Calculated properties

HISS predicts that an O vacancy with added H and F near the interface of amorphous Al2O3 on β-Ga2O3(-201) (1.1 Å inside β-phase Ga2O3 from interface #1) (remark: one site in one model; its depth differs with its charge; not checked against measurements) has a passivation reaction energy (negative if exothermic) exchanging atoms with H2 molecules and F2 molecules (Fermi level at mid-gap of β-Ga2O3) of -5.77 eV and a passivation reaction energy (negative if exothermic) from HF (Fermi level at mid-gap of β-Ga2O3) of -2.73 eV.